| Formula | Functional | log10 of the reverse rate coefficient in s⁻¹ per surface site at 300 °C, for unit coverages of the reacting species | log10 of the reaction probability per incident gas molecule at 300 °C |
|---|---|---|---|
| *SiCl4 → *SiCl3 + *Cl over Ru(0001) | harmonic transition-state theory on RPBE//rev-vdW-DF2 | -9.2 | -13.0 |